A C–H defect pair (C$_{O}$–H$_{i}$) in quartz (silicon dioxide) [P3$_{2}$21] (charge 0, spin 1/2, about C1 symmetry, nucleus: O with 2 Si at 1.61 to 1.62 Å, 2.8 Å from the atom with the most spin) was studied in HSE06, where its net p spin on the atom (in its PAW sphere) equals 0.011 electrons. Within HSE06, Cr substituting for Hf (CrHf) in monoclinic hafnium dioxide [P2$_{1}$/c] (charge -2, spin 2, about C1 symmetry, nucleus: O with 3 Hf at 2.05 to 2.17 Å, 2.76 Å from the atom with the most spin) is found to have a net p spin on the atom (in its PAW sphere) of 0.011 electrons.